First-principles data

Calculations on the (010) surface plane of CaLaCuTe₃ [P2₁/m] (thickness t = 4.3 Å) with r²SCAN yield a calculated VBM–CBM gap of 1.90 eV.
Calculations on a 2D sheet of ordered Hf₀.₆Ti₀.₄S₂ [C2/m] (2L) with rVV10 yield an IP of 6.30 eV.
With rev-vdW-DF2, we obtain for Pt₂Cu [Cmcm] a volume per atom of 14.4 Å3/atom.
Calculations on neutral Ge_Rh in La₅Rh₂Ge [Fmmm] (relative to the pure elements, supercell of 32 atoms) with r²SCAN yield a formation energy E_f of -0.45 eV.
With HSE, we obtain for Cr₅Ge₃C [P6₃/mcm] (remark: doubtful) a formation energy from the elements of 0.24 eV atom⁻¹.
Calculations on neutral Hᵢ in TiCoNi₂Al₄ [P4/mmm] (relative to the pure elements, supercell of 32 atoms) with SevenNet-0 (machine-learned potential) yield a formation energy E_f of 0.05 eV.
With r²SCAN, we obtain for the (100) surface plane of TaGeSb [P4/nmm] (thickness t = 5.6 Å) a work function φ of 4.67 eV.
Calculations on a sheet of Sn4GeS4Se6 [Cm] (1 layer) with r²SCAN+D3(BJ)-ATM yield a mh* (harmonic average over directions) of 0.345 m0.